DFT results

CaNi2Fe(PO4)3 in Imma, at 600 K by r2SCAN+U → frequency below which heat is carried in 100 nm grains (50%) 79 cm-1, frequency below which heat is carried in 100 nm grains (90%) 457 cm-1
magnesium chromite in Fd-3m, T = 300 K by r2SCAN+U → frequency below which heat is carried in 100 nm grains (50%) 139 cm-1, frequency below which heat is carried in 100 nm grains (90%) 313 cm-1
Ba2(BO3)Br in P-3m1, T = 600 K by r²SCAN → frequency below which heat is carried in 100 nm grains (50%) 46 cm-1, frequency below which heat is carried in 100 nm grains (90%) 142 cm-1
MnBO3 in C2/c, at 300 K by r2SCAN+U → frequency below which heat is carried in 100 nm grains (50%) 155 cm-1, frequency below which heat is carried in 100 nm grains (90%) 308 cm-1
Ba3AlSb3 in Cmce, T = 600 K by r2SCAN+rVV10 → frequency below which heat is carried in 100 nm grains (50%) 31 cm-1, frequency below which heat is carried in 100 nm grains (90%) 73 cm-1
BaCoN3 in C2/m, at 300 K by r²SCAN → frequency below which heat is carried in 100 nm grains (50%) 39 cm-1, frequency below which heat is carried in 100 nm grains (90%) 94 cm-1
lutetium molybdate in C2/c, T = 600 K by r²SCAN → frequency below which heat is carried in 100 nm grains (50%) 57 cm-1, frequency below which heat is carried in 100 nm grains (90%) 695 cm-1
CdIn4P4Se in R3m, T = 600 K by r2SCAN+rVV10 → frequency below which heat is carried in 100 nm grains (50%) 65 cm-1, frequency below which heat is carried in 100 nm grains (90%) 112 cm-1
MnSbSe4 in C2/m, at 300 K by r2SCAN+rVV10 → frequency below which heat is carried in 100 nm grains (50%) 62 cm-1, frequency below which heat is carried in 100 nm grains (90%) 113 cm-1
Li2CrVO4 in C2/m, T = 600 K by r2SCAN+U → frequency below which heat is carried in 100 nm grains (50%) 151 cm-1, frequency below which heat is carried in 100 nm grains (90%) 461 cm-1
Y2Pd2O7 in Fd-3m, at 600 K by r²SCAN → frequency below which heat is carried in 100 nm grains (50%) 81 cm-1, frequency below which heat is carried in 100 nm grains (90%) 267 cm-1
Y2NiTiO6 in P21/c, at 600 K by r2SCAN+U → frequency below which heat is carried in 100 nm grains (50%) 77 cm-1, frequency below which heat is carried in 100 nm grains (90%) 271 cm-1
Mn2RhSe4 in Cm, T = 600 K by r²SCAN → frequency below which heat is carried in 100 nm grains (50%) 51 cm-1, frequency below which heat is carried in 100 nm grains (90%) 106 cm-1
Ba2Pd(AsO4)2 in C2/m, T = 600 K by r²SCAN → frequency below which heat is carried in 100 nm grains (50%) 48 cm-1, frequency below which heat is carried in 100 nm grains (90%) 361 cm-1
BaPt2S4 in P2_1/m, T = 600 K by r²SCAN → frequency below which heat is carried in 100 nm grains (50%) 46 cm-1, frequency below which heat is carried in 100 nm grains (90%) 168 cm-1
Y3InS6 in Pnnm, T = 300 K by r²SCAN → frequency below which heat is carried in 100 nm grains (50%) 73 cm-1, frequency below which heat is carried in 100 nm grains (90%) 166 cm-1
Cu2BeSiSe4 in I-42m, T = 600 K by r²SCAN → frequency below which heat is carried in 100 nm grains (50%) 55 cm-1, frequency below which heat is carried in 100 nm grains (90%) 117 cm-1
Na14Cd2O9 in P-3, T = 300 K by r²SCAN → frequency below which heat is carried in 100 nm grains (50%) 55 cm-1, frequency below which heat is carried in 100 nm grains (90%) 163 cm-1
Hf2ZrNi4Sb4 in I-42m, T = 300 K by r²SCAN → frequency below which heat is carried in 100 nm grains (50%) 67 cm-1, frequency below which heat is carried in 100 nm grains (90%) 160 cm-1
BaAgP in P6_3/mmc, T = 600 K by r2SCAN+rVV10 → frequency below which heat is carried in 100 nm grains (50%) 65 cm-1, frequency below which heat is carried in 100 nm grains (90%) 114 cm-1
Ba5SrS6 in C2/m, T = 300 K by r2SCAN+rVV10 → frequency below which heat is carried in 100 nm grains (50%) 53 cm-1, frequency below which heat is carried in 100 nm grains (90%) 112 cm-1
LiB6C in Amm2, T = 600 K by r²SCAN → frequency below which heat is carried in 100 nm grains (50%) 207 cm-1, frequency below which heat is carried in 100 nm grains (90%) 617 cm-1
LaY3V4O16 in C222, T = 600 K by r²SCAN → frequency below which heat is carried in 100 nm grains (50%) 72 cm-1, frequency below which heat is carried in 100 nm grains (90%) 296 cm-1
AgBiZrS4 in Imma, at 300 K by r²SCAN → frequency below which heat is carried in 100 nm grains (50%) 35 cm-1, frequency below which heat is carried in 100 nm grains (90%) 163 cm-1
Y3CuSnS7 in P6_3, T = 600 K by r²SCAN → frequency below which heat is carried in 100 nm grains (50%) 40 cm-1, frequency below which heat is carried in 100 nm grains (90%) 126 cm-1
Ta2Pd3S8 in Pbam, T = 600 K by r²SCAN → frequency below which heat is carried in 100 nm grains (50%) 65 cm-1, frequency below which heat is carried in 100 nm grains (90%) 131 cm-1
Ba2Mn(BO3)2 in R-3m, T = 300 K by r2SCAN+U → frequency below which heat is carried in 100 nm grains (50%) 94 cm-1, frequency below which heat is carried in 100 nm grains (90%) 254 cm-1
inverse spinel CuFe2O4 in Imma, at 300 K by r2SCAN+U → frequency below which heat is carried in 100 nm grains (50%) 96 cm-1, frequency below which heat is carried in 100 nm grains (90%) 259 cm-1
ZnGa2Se3S in P1, at 600 K by r²SCAN → frequency below which heat is carried in 100 nm grains (50%) 50 cm-1, frequency below which heat is carried in 100 nm grains (90%) 85 cm-1
Ba3MgNb2O9 in P-3m1, at 300 K by r²SCAN → frequency below which heat is carried in 100 nm grains (50%) 87 cm-1, frequency below which heat is carried in 100 nm grains (90%) 320 cm-1
niobium pyrophosphate in P2_1, T = 600 K by r²SCAN → frequency below which heat is carried in 100 nm grains (50%) 68 cm-1, frequency below which heat is carried in 100 nm grains (90%) 355 cm-1
TmCuS2 in Pnma, T = 300 K by r²SCAN → frequency below which heat is carried in 100 nm grains (50%) 46 cm-1, frequency below which heat is carried in 100 nm grains (90%) 126 cm-1